Computed values

compound  symmetry  system  theory  shortest V–O interatomic distance [Å]  spring constant for stretching between vanadium and the closest oxygen atom [eV/Å²]  interatomic distance r_V–O (2nd nearest O) [Å]  k_stretch(V–O) for the 2nd closest O atom to V [eV/Å²]  V–O distance (3rd nearest O atom) [Å]  V–O stretching force constant for the 3rd nearest O atom [eV/Å²]
monoclinic HfO2  P2_1/c, no. 14  substitutional vanadium impurity at the Hf site, in the q = +1 charge state  HSE  1.72  19.5  1.77  11.6  1.92  3.1